1. BCo$_3$Sc [#221]: MACE-MPA-0 (machine-learned potential) shear modulus (VRH average) 82.71 GPa, E$_{VRH}$ 213.9 GPa, C11 331.0 GPa, C12 93.36 GPa, C44 64.66 GPa, Voigt-Reuss-Hill Poisson ratio ν$_{VRH}$ 0.293
2. calcium cyanamide [#12]: PET-OMAD-S (machine-learned potential) shear modulus (VRH average) 15.72 GPa, E$_{VRH}$ 43.91 GPa, Voigt-Reuss-Hill Poisson ratio ν$_{VRH}$ 0.397, longitudinal sound velocity v$_l$ (polycrystalline) 6.282 km/s, speed of sound (shear waves, polycrystal) 2.597 km/s, elastic Debye temperature θ$_D$ 360.7 K
3. F$_6$KPtRb [#149]: PBEsol shear modulus (VRH average) 6.85 GPa, E$_{VRH}$ 18.13 GPa, C11 34.46 GPa, C12 21.40 GPa, C13 11.50 GPa
4. CdMn$_2$O$_6$Sn [#146]: PET-OMat-S (machine-learned potential) shear modulus (VRH average) 55.15 GPa, E$_{VRH}$ 144.4 GPa, C11 243.5 GPa, C12 110.4 GPa, C13 73.37 GPa, C33 165.6 GPa
5. CoRbSe$_2$ [#119]: PET-OMat-S (machine-learned potential) shear modulus (VRH average) 17.34 GPa, E$_{VRH}$ 45.08 GPa, C11 71.52 GPa, C12 19.51 GPa, C13 30.66 GPa, C33 41.18 GPa
6. BiLi$_2$S$_4$Sb [#10]: SevenNet-0 (machine-learned potential) shear modulus (VRH average) 17.45 GPa, E$_{VRH}$ 45.90 GPa, Voigt-Reuss-Hill Poisson ratio ν$_{VRH}$ 0.315, longitudinal sound velocity v$_l$ (polycrystalline) 3.740 km/s, speed of sound (shear waves, polycrystal) 1.943 km/s, elastic Debye temperature θ$_D$ 233.8 K
7. IN$_3$Sr [#11]: PBEsol shear modulus (VRH average) 18.20 GPa, E$_{VRH}$ 46.56 GPa, Voigt-Reuss-Hill Poisson ratio ν$_{VRH}$ 0.279, longitudinal sound velocity v$_l$ (polycrystalline) 3.712 km/s, speed of sound (shear waves, polycrystal) 2.055 km/s
8. AsBi$_4$Ga$_3$In$_2$ [#160]: MACE-MPA-0 (machine-learned potential) shear modulus (VRH average) 13.16 GPa, E$_{VRH}$ 35.52 GPa, C11 59.29 GPa, C12 30.97 GPa, C13 27.09 GPa, C33 65.97 GPa
9. Hg$_3$SeTe$_3$Zn [#8]: Stillinger-Weber (force field) shear modulus (VRH average) 16.55 GPa, E$_{VRH}$ 44.46 GPa, Voigt-Reuss-Hill Poisson ratio ν$_{VRH}$ 0.343, longitudinal sound velocity v$_l$ (polycrystalline) 3.020 km/s, speed of sound (shear waves, polycrystal) 1.475 km/s, elastic Debye temperature θ$_D$ 157.3 K
10. Mg$_2$S$_5$Sn$_3$ [#166]: PET-OMat-S (machine-learned potential) shear modulus (VRH average) 31.79 GPa, E$_{VRH}$ 81.14 GPa, C11 90.52 GPa, C12 34.93 GPa, C13 46.62 GPa, C33 113.4 GPa
11. AlCa$_2$O$_6$Ta [#225]: MACE-MPA-0 (machine-learned potential) shear modulus (VRH average) 93.63 GPa, E$_{VRH}$ 237.4 GPa, C11 299.9 GPa, C12 105.9 GPa, C44 91.44 GPa, highest Γ-point phonon frequency of the simulation cell 876.2 1/cm
12. CsNaLiTaS4 [I-4]: PET-MAD-S 1.6 (machine-learned potential) shear modulus (VRH average) 10.29 GPa, E$_{VRH}$ 27.18 GPa, highest Γ-point phonon frequency of the simulation cell 429.1 1/cm, energy of mixing ΔE$_{mix}$ (reference states: CsNa$_2$TaS$_4$ and CsLi$_2$TaS$_4$, both in space group I-42m) -9.795 meV/atom, Voigt-Reuss-Hill Poisson ratio ν$_{VRH}$ 0.321, longitudinal sound velocity v$_l$ (polycrystalline) 3.330 km/s
13. Bi$_2$La$_2$Lu$_2$PSb [#10]: PET-OMAD-S (machine-learned potential) shear modulus (VRH average) 15.25 GPa, E$_{VRH}$ 41.64 GPa, highest Γ-point phonon frequency of the simulation cell 208.5 1/cm, Voigt-Reuss-Hill Poisson ratio ν$_{VRH}$ 0.365, longitudinal sound velocity v$_l$ (polycrystalline) 2.950 km/s, speed of sound (shear waves, polycrystal) 1.359 km/s
14. AuI$_4$In [#82]: MACE-MPA-0 (machine-learned potential) shear modulus (VRH average) 1.10 GPa, E$_{VRH}$ 2.91 GPa, C11 4.67 GPa, C12 0.60 GPa, C13 4.52 GPa, C33 9.41 GPa
15. MAX-phase CGaZr$_2$: PET-OMat-S (machine-learned potential) shear modulus (VRH average) 70.56 GPa, E$_{VRH}$ 174.1 GPa, total-energy difference E − E_R3m -16.01 meV/atom, Voigt-Reuss-Hill Poisson ratio ν$_{VRH}$ 0.233, longitudinal sound velocity v$_l$ (polycrystalline) 5.625 km/s, speed of sound (shear waves, polycrystal) 3.317 km/s
16. Pd$_5$Sn$_7$ [#107]: PET-OMat-S (machine-learned potential) shear modulus (VRH average) 25.66 GPa, E$_{VRH}$ 69.61 GPa, C11 127.2 GPa, C12 66.02 GPa, C13 56.42 GPa, C33 115.7 GPa
17. NiPtTa$_{10}$ [#12]: MACE-MPA-0 (machine-learned potential) shear modulus (VRH average) 59.06 GPa, E$_{VRH}$ 161.9 GPa, highest Γ-point phonon frequency of the simulation cell 154.8 1/cm, Voigt-Reuss-Hill Poisson ratio ν$_{VRH}$ 0.371, longitudinal sound velocity v$_l$ (polycrystalline) 4.187 km/s, speed of sound (shear waves, polycrystal) 1.898 km/s
18. CoSiTi [#62]: PET-OMAD-S (machine-learned potential) shear modulus (VRH average) 94.08 GPa, E$_{VRH}$ 239.9 GPa, Voigt-Reuss-Hill Poisson ratio ν$_{VRH}$ 0.275, longitudinal sound velocity v$_l$ (polycrystalline) 7.163 km/s, speed of sound (shear waves, polycrystal) 3.989 km/s, elastic Debye temperature θ$_D$ 567.9 K
19. Al$_3$Bi$_4$In [#8]: PBEsol shear modulus (VRH average) 19.71 GPa, E$_{VRH}$ 50.97 GPa, Voigt-Reuss-Hill Poisson ratio ν$_{VRH}$ 0.293, longitudinal sound velocity v$_l$ (polycrystalline) 3.240 km/s, speed of sound (shear waves, polycrystal) 1.753 km/s, elastic Debye temperature θ$_D$ 180.9 K
20. As$_2$BaNa$_4$ [#166]: PET-MAD-S 1.6 (machine-learned potential) shear modulus (VRH average) 19.38 GPa, E$_{VRH}$ 47.04 GPa, C11 59.89 GPa, C12 16.19 GPa, C13 12.13 GPa, C33 47.99 GPa
21. AlAs$_5$GaIn$_3$ [#8]: PET-OMat-S+D3(BJ) (machine-learned potential) shear modulus (VRH average) 28.88 GPa, E$_{VRH}$ 74.44 GPa, Voigt-Reuss-Hill Poisson ratio ν$_{VRH}$ 0.289, H$_V$ (empirical estimate) 4.361 GPa, longitudinal sound velocity v$_l$ (polycrystalline) 4.331 km/s, speed of sound (shear waves, polycrystal) 2.360 km/s
22. lutetium(III) selenide [#12]: PET-OMAD-S (machine-learned potential) shear modulus (VRH average) 21.41 GPa, E$_{VRH}$ 53.03 GPa, Voigt-Reuss-Hill Poisson ratio ν$_{VRH}$ 0.238, longitudinal sound velocity v$_l$ (polycrystalline) 2.895 km/s, speed of sound (shear waves, polycrystal) 1.696 km/s, elastic Debye temperature θ$_D$ 188.5 K
23. InAl4Sb5 [I-4m2]: MACE-MPA-0 (machine-learned potential) shear modulus (VRH average) 23.38 GPa, E$_{VRH}$ 60.70 GPa, C11 86.55 GPa, C12 23.34 GPa, C13 39.91 GPa, C33 71.92 GPa
24. clinosafflorite (cobalt diarsenide): PBEsol shear modulus (VRH average) 100.1 GPa, E$_{VRH}$ 245.6 GPa, Voigt-Reuss-Hill Poisson ratio ν$_{VRH}$ 0.227, longitudinal sound velocity v$_l$ (polycrystalline) 6.069 km/s, speed of sound (shear waves, polycrystal) 3.609 km/s, elastic Debye temperature θ$_D$ 482.0 K
25. RbScSe$_2$ [#164]: PET-OMAD-S (machine-learned potential) shear modulus (VRH average) 23.67 GPa, E$_{VRH}$ 59.58 GPa, C11 70.89 GPa, C12 25.23 GPa, C13 21.92 GPa, C33 91.51 GPa
26. AgCo$_2$Hf$_8$Mg [#139]: PET-OMat-S (machine-learned potential) shear modulus (VRH average) 49.15 GPa, E$_{VRH}$ 127.8 GPa, highest Γ-point phonon frequency of the simulation cell 265.4 1/cm, energy of mixing ΔE$_{mix}$ (reference states: Hf$_4$CoAg and Hf$_4$CoMg, both in space group P4/mmm) 0.683 meV/atom, Voigt-Reuss-Hill Poisson ratio ν$_{VRH}$ 0.300, longitudinal sound velocity v$_l$ (polycrystalline) 3.809 km/s
27. Mg$_4$Te$_5$Zn [#119]: PET-OMat-S (machine-learned potential) shear modulus (VRH average) 13.15 GPa, E$_{VRH}$ 35.12 GPa, C11 57.04 GPa, C12 20.09 GPa, C13 29.74 GPa, C33 47.06 GPa
28. Cl$_3$CsRb$_2$ [#164]: PET-MAD-S 1.6 (machine-learned potential) shear modulus (VRH average) 8.23 GPa, E$_{VRH}$ 20.99 GPa, C11 26.03 GPa, C12 8.13 GPa, C13 12.40 GPa, C33 22.32 GPa
29. ZrSiS [P4/nmm]: r²SCAN shear modulus (VRH average) 87.68 GPa, E$_{VRH}$ 214.9 GPa, C11 262.6 GPa, C12 78.98 GPa, C13 81.73 GPa, C33 181.5 GPa
30. ZnHfN2 [R-3m]: LDA shear modulus (VRH average) 82.79 GPa, E$_{VRH}$ 222.3 GPa, C11 494.3 GPa, C12 150.9 GPa, C13 123.0 GPa
31. Ag2CuZn [P4mm]: PET-MAD-S 1.6 (machine-learned potential) shear modulus (VRH average) 31.21 GPa, E$_{VRH}$ 84.46 GPa, C11 142.9 GPa, C12 63.46 GPa, C13 88.53 GPa, C33 101.6 GPa
32. YZrSb2 [R-3m]: PET-OMAD-S (machine-learned potential) shear modulus (VRH average) 37.92 GPa, E$_{VRH}$ 98.73 GPa, C11 130.2 GPa, C12 47.35 GPa, C13 70.18 GPa, C33 111.3 GPa